Calculated properties

1. barium-doped Hf0.5Zr0.5O2 in the polar Pca2_1 phase, Ba on 3.12% of cation sites with compensating V_O on 1.56% of O sites, film constrained in plane to the (001) net of the polar phase, biaxially strained by +2%, own lowest-energy orientation, alloy modeled by one Zr16Hf15BaO63 SQS: r2SCAN+rVV10 volume/cation 34.51 Å^3, (σxx + σyy)/2 with z along the plane normal, tensile positive 5.2 GPa
2. (2×2)-O/Ru(0001), 0.25 ML in hcp hollow sites, band of the Al-C stretch of CH3 bonded to Al and Ru (mixed with the symmetric Ru-O stretch of O bonded to Al and three Ru; Al-C stretch of CH3 bonded to Al; the lower in wavenumber of 2 such; one mode per cell) at the reacting site after the step AlMe3 → AlMe2* + Me*, 1.0 nm² supercell: PBEsol (remark: the product may have lower forms) mean bond length ⟨r⟩ of the stretching bonds 2.010 Å